First-principles data

Calculations on Ga2AlBP3Sb (#156) (1/1 SL) with MACE-MPA-0 (machine-learned potential) yield an incompressibility of 76 GPa.
Calculations on CaCuBi (#216) with PET-OMAD-S (machine-learned potential) yield an incompressibility of 52 GPa.